First-principles data

Task: estimate the r²SCAN ΔSCF on r²SCAN+rVV10 geometries result for a surface Ti atom (bonded to 5 N, and to O of the adsorbate; 0.1 Å below the adsorbate-free surface's top heavy atom) beside intact adsorbed SiMe3(OMe) on bare TiN(100) (coverage 0.86 per nm²) (remark: its lab check passed, but had no case like this; its calibration, in a metal, may not carry over).
Answer: Ti 2p3/2 core-level binding energy relative to EF (calibrated against one experimental peak) 454.91 eV